Calculated properties

According to r2SCAN on r2SCAN+rVV10 geometries, a free-standing (011) slab of polar orthorhombic (Pca21) HfO2 with 8 cation layers (polar c axis, 1×2 supercell, 3 F⁻ adsorbed on the positive surface and as many O replaced by F on the negative surface per 74 Å² cell) (remark: not checked against measurements) has a ΔE_bulk of the parent phase relative to the m-phase (P21/c) of 61.7 meV per cation.
According to r2SCAN on r2SCAN+rVV10 geometries, a free-standing (001) slab of polar orthorhombic (Pca21) ZrO2 with 6 cation layers (polar axis ∥ c, NH3 coverage of 2 per 27 Å² cell on each face, face signs from as-cut P) (remark: not checked against measurements) has a ΔE_bulk of the parent phase relative to the m-phase (P21/c) of 50.0 meV per cation.
According to one-shot HSE06 on r2SCAN+rVV10 orbitals and geometries, a free-standing Hf0.5Zr0.5O2 slab (parent phase: non-polar orthorhombic Pbcn, orientation: (001), cation layers: 2) (pristine surface, alternating planes of hafnium and zirconium, indexed using lattice parameters 5.0, 5.7 and 5.2 Å) (remark: not checked against measurements) has a ΔE_bulk of the parent phase relative to the m-phase (P21/c) of 82.6 meV per cation.